Simulation summary

Crystal	Symmetry	System	Method	Remark	Result
α-Ti	P63/mmc	H migration by the interstitial mechanism, path: the lowest for long-range travel	DFT-r2SCAN	-	E<sub>m</sub> 0.55 eV
hexagonal VN	P-6m2	Al interstitial migration	DFT-r2SCAN	not checked against measurements	activation energy for migration in three dimensions 2.38 eV; E<sub>sol</sub> of Al at the highest saddle point (μ_Al = E<sub>bulk</sub>) 10.87 eV